Calculations on the etch step (*O)2SiF2 + HF(g) → (*O)SiF3 + *OH (HF breaking the Si-O back bond, with a neighbouring group of the surface as the proton's relay; once the site has reacted with 1 HF) on α-quartz SiO2(10-10) surface with 7.6 vicinal Si-OH groups per nm² (1.31 nm² cell) with r2SCAN+rVV10 yield an E_HOMO (slab, before reaction, vs. vacuum) of -8.29 eV, a slab LUMO energy vs. vacuum before the reaction step of -2.08 eV and a change in surface-normal dipole per cell at the TS vs. the pre-reaction surface (outward positive) of -0.22 e Å.